DFT results

With ωB97M-V//ωB97X-D3(BJ), we obtain for O⁻ formation from gas-phase TeO(OH)2⁻ by neutral loss of Te(OH)2 (remark: not checked against measurements) a reaction energy for dissociation at 0 K of 3.73 eV. With B2GP-PLYP-D3(BJ)//ωB97X-D3(BJ), we obtain for the gas-phase dissociative electron attachment e⁻ + BBr3(SMe2) → BBr3⁻ + Me2S (remark: not checked against measurements) a thermochemical onset at 0 K of 0.02 eV. Calculations on the reaction B-N + NH3 → B-NH2 + H-N of one molecule with one B-N bond in amorphous SiBCN with 8% H (modelled as Si28B24N54C8H10) (mean over 3 typical bonds) with PBE0-D3(BJ) on r2SCAN+rVV10 geometries (remark: barely checked against measurements; the glass is a bond-switching model; this glass's gap and easiest reactions may be those of defects; probably about 0.2 eV too low, to judge by coupled cluster on molecules; at some sites the attacked bond doesn't fully break; at some sites it includes the molecule's move from another atom, where it may react more easily) yield a barrier height from the molecule's lowest-energy configuration adjacent to the bond of 2.32 eV. With PBE0-D3(BJ)//ωB97X-D3(BJ), we obtain for the SiF2⁺ + H + 2e⁻ channel in electron ionization of gaseous SiHF2 (remark: not checked against measurements) a thermochemical onset at 0 K of 12.44 eV. With r2SCAN + transition-state theory with r2SCAN vibrations, we obtain for a surface Si vacancy on Si-terminated RuSi(111) (CsCl structure) (most stable termination, unreconstructed) (remark: this method missed its lab check on pure metals' adatoms; this ideal face wouldn't be stable in equilibrium) a log10 of the surface-defect hopping diffusivity in cm²/s at 300 °C of -5.4, a log10 of the surface mass-transport diffusivity δD (cm³/s) at 100 °C, stoichiometric crystal of -39.4, a log10 of the surface mass-transport diffusivity δD (cm³/s) at 300 °C, stoichiometric crystal of -28.7 and a log10 of the surface mass-transport diffusivity δD (cm³/s) at 400 °C, stoichiometric crystal of -25.7. Calculations on the gas-phase reaction IrCl(CO)3 + HCOOH → Ir(HCOO)(CO)3 + HCl with collision-limit rate theory on PW6B95-D3(BJ)//ωB97X-D3(BJ) (remark: the same calculation in ωB97M-V missed its lab check on rates; no saddle was found, and the real rate may be far lower; a second search found a slower path, over a saddle) yield a log10 of an upper limit on the rate constant (cm³ molecule⁻¹ s⁻¹) at 100 °C in the high-pressure limit of -16.9, a log10 of an upper limit on the rate constant (cm³ molecule⁻¹ s⁻¹) at 200 °C in the high-pressure limit of -15.5, a log10 of an upper limit on the rate constant (cm³ molecule⁻¹ s⁻¹) at 300 °C in the high-pressure limit of -14.6 and a log10 of an upper limit on the rate constant (cm³ molecule⁻¹ s⁻¹) at 400 °C in the high-pressure limit of -14.0. With r2SCAN, we obtain for an isolated 1.84 nm thick (010) slab of NiSi in Pnma, orthorhombic (thickness: 11 atomic layers, top-side adsorbate: ordered F at 3.5 atoms/nm², temperature: 300 K, transport direction: [001]) (remark: not checked against measurements) a ballistic conductance per width G/W at -0.2 eV relative to the Fermi level of 8.89 G₀/nm, a ballistic conductance per width G/W at -0.1 eV relative to the Fermi level of 8.50 G₀/nm, a ballistic conductance per width G/W at +0.1 eV relative to the Fermi level of 7.92 G₀/nm and a ballistic conductance per width G/W at +0.2 eV relative to the Fermi level of 8.02 G₀/nm. Calculations on the asymmetric 61.9° grain boundary (1 -5 5)/(-7 -1 1) (Σ17) in L12 Al3Lu with r2SCAN (remark: not checked against measurements; may depend on the cell's size) yield a grain boundary formation energy of 0.75 J m⁻². Calculations on gaseous SeHBr (name: bromohydridoselenium) with binary-encounter-Bethe (BEB) theory on Hartree-Fock orbitals with an ωB97M-V threshold (remark: not checked against measurements) yield a 10 eV total electron ionisation (EI) cross-section of 0.145 Å², a 12 eV total electron ionisation (EI) cross-section of 0.659 Å², a 15 eV total electron ionisation (EI) cross-section of 2.01 Å², a 20 eV total electron ionisation (EI) cross-section of 4.29 Å², a 30 eV total electron ionisation (EI) cross-section of 6.85 Å² and a 50 eV total electron ionisation (EI) cross-section of 8.51 Å². Calculations on the gas-phase reaction GaH3 + H2O → GaH2(OH) + H2 with transition-state theory on ωB97M-V//PBE0-D3(BJ) (remark: not checked against measurements; the barrier from the reactants' complex may be much higher) yield a log10 of the rate per molecule in s⁻¹ at a co-reactant partial pressure of 100 Pa and 200 °C of -2.0, a log10 of the rate per molecule in s⁻¹ at a co-reactant partial pressure of 100 Pa and 300 °C of -1.0 and a log10 of the rate per molecule in s⁻¹ at a co-reactant partial pressure of 100 Pa and 400 °C of -0.3. Calculations on a Zn atom (bonded to 4 O; 2.86 Å from the defect) at an O vacancy (charge +2; the missing O was bonded to 1 Ga and 2 Zn; nearest metals Ga at 2.5 Å, Zn at 2.8 Å, Zn at 2.9 Å, In at 3.0 Å and Ga at 3.7 Å) in a-InGaZnO4 at a low density of 4.75 g/cm³ with HSE06 on r2SCAN geometries (remark: such values missed their lab check; a learned potential made the glass) yield a ⁶⁷Zn quadrupolar coupling constant C_Q of 27.5 MHz. Calculations on a CH3Br adsorbate on γ-phase TiAl(110) with Al termination with optB88-vdW//rev-vdW-DF2 (remark: the same calculation in rev-vdW-DF2 missed its lab check on binding energies) yield a ΔG_ads (harmonic approximation, 200 °C, 10 Pa) of 0.64 eV, a ΔG_ads (harmonic approximation, 300 °C, 10 Pa) of 0.85 eV and a ΔG_ads (harmonic approximation, 400 °C, 10 Pa) of 1.05 eV. With ωB97M-V/SMD//B3LYP-D4 with no outer waters, we obtain for the aqueous species Cu(C2H3N3)2(H2O)3²⁺ (square pyramidal, doublet, ligand bound by 2 ring N, protonated at ring N ×2; ligand, in any protonation state: 1,2,4-triazole) a HOMO level of -10.748 eV, an energy of the lowest unoccupied molecular orbital (which may be diffuse) of -1.033 eV, a ΔG_solv (implicit solvent) of -784.7 kJ mol⁻¹ and a dipole moment relative to the centre of mass of 9.32 D. Calculations on an oxygen divacancy in α-Al2O3 (charge +1, spin 1/2, about Ci symmetry, nucleus: O with 4 Al at 1.84 to 1.98 Å, 1.84 Å from the atom with the most spin, mean of 2 alike) with r2SCAN on HSE06 geometries yield a ¹⁷O quadrupolar coupling constant CQ of 2.02 MHz and a ∫(ρ↑ − ρ↓) dV over the atom's Voronoi cell of 0.015 electrons. Calculations on thermal Rh ALD on a Rh(111) substrate (precursor: Rh(EtCp)(1,3-CHD), first co-reactant: O2, second co-reactant: NH3) (doses: 10 Pa for 2 s then 100 Pa for 10 s then 100 Pa for 10 s, with 5 s purges, chd: 1,3-cyclohexadiene) with a mean-field microkinetic model on RPBE//rev-vdW-DF2 (worse than guessing on published processes) (remark: this model missed its lab check; depends on steps whose barriers are unknown; the model has no sink for the precursor's carbon, so any that stays limits growth; no growth of Rh, with solid RhO2 favoured; that may be false, as this functional puts deposition too far uphill) yield a net Rh deposition per ALD cycle at 100 °C of 0.00 atoms/nm², a net Rh deposition per ALD cycle at 200 °C of 0.00 atoms/nm² and a net Rh deposition per ALD cycle at 300 °C of 0.00 atoms/nm². Calculations on the reaction Co(CO)3(NO) → Co(CO)2(NO)* + CO on methylated amorphous SiO2 with 2.8 Si-CH3/nm² and 1.4 OH/nm² (model of SiOCH) (10 Pa gas pressure, 1.45 nm² cell) with transition-state theory on optB88-vdW//r2SCAN+rVV10 (remark: r2SCAN+rVV10 missed its lab check on sticking probabilities; one patch of a glass that a learned potential made; the slab may have a lower form) yield an Arrhenius activation energy Ea with the adsorbed state as initial state, T = 250 °C of 1.41 eV, a log10 of the first-order rate constant for reaction of the adsorbed species, in s⁻¹, at 250 °C of -0.1, a log10 of the backward rate constant (s⁻¹) at 250 °C of 9.1 and a log10 of the fraction of impinging molecules that react at 250 °C of -12.0. Calculations on Zr-site Al in HfZrO4 in Cmmm, orthorhombic (chemical potentials referenced to the elemental phases) with r2SCAN with HSE06 band edges (remark: not checked against measurements) yield a defect formation energy at mid-gap of 2.92 eV and an energetically most favorable charge state, Fermi level halfway between VBM and CBM of -1 e. With r2SCAN-D4//ωB97X-D3(BJ), we obtain for the gas-phase ion-pair formation e⁻ + WOCl4(NHMe2) → WOCl3(NHMe2)⁺ + Cl⁻ + e⁻ (remark: not checked against measurements) a thermochemical onset at 0 K of 6.35 eV. With PBEsol, we obtain for the Σ51 (551)[1-10] symmetric tilt coincidence site lattice boundary in fcc Cu (remark: the same calculation in r2SCAN missed its lab check) a σGB (grain boundary energy) of 0.832 J m⁻². With PBEsol on rescaled r2SCAN geometries, we obtain for an isolated 2.97 nm thick (111) slab of CoSi2 in Fm-3m, cubic (29 atomic layers, symmetric Si termination, as-cut d12 = 1.53 Å to the subsurface Si layer) (remark: not checked against measurements) a formation energy per atom relative to the bulk compound at 0 K (chemical potential of excess atoms taken from silicon in the diamond structure) of 0.101 eV atom⁻¹ and a nominal-area surface energy γ (0 K, excess atoms at the chemical potential of bulk Si in the diamond structure) of 1.92 J m⁻². Calculations on anatase-type TiO2 containing 1 oxygen vacancy and 2 Ti-site Er for every 8 formula units (most stable configuration found, fully relaxed cell, P1 symmetry) with r2SCAN+rVV10 (remark: not checked against measurements; the anatase cell is probably only metastable; the anatase cell is partly reconstructed) yield an average Ti–ligand bond length of 1.900 Å, an effective number of nearest neighbors around Ti of 4.9, an average Er–ligand bond length of 2.236 Å and an effective number of nearest neighbors around Er of 6.4. With r2SCAN+rVV10, we obtain for a rutile TiO2 supercell (8 formula units) with 1 Al and 1 Ta substituting for Ti atoms (most stable candidate in the search, 0% biaxially strained (110) layer with monoclinic Cm symmetry) (remark: not checked against measurements; for one orientation of the dopants) a normalised weight w_O at the valence band edge of 0.98, a Ti character of the CBM of 0.87, an O character of the CBM of 0.07 and a Ta character of the CBM of 0.06. With r2SCAN, we obtain for vacancy-compensated Tb-doped Pca2₁ Hf0.5Zr0.5O2, Tb on 12.5% of cation sites and vacancies on 3.12% of O sites (cell and ions relaxed to zero stress, single Hf14Zr14Tb4O62 SQS cell, single-domain state, 1 along the long axis, 3 along P measured from the fluorite phase) (remark: not checked against measurements; functionals disagree widely) a d33 of -0.7 pm/V and a clamped-film piezoelectric coefficient d33,f along c of -1.47 pm/V. Calculations on the complex formed by a substitutional Al impurity and a substitutional Pt impurity in Si-I (q = 0, S = 1/2, approximately C1 symmetry) with PBEsol on HSE06 geometries yield an integrated spin density summed over all Al sites of 0.02 electrons, an integrated spin density summed over all Pt sites of 0.15 electrons and an integrated spin density summed over all Si sites of 0.82 electrons.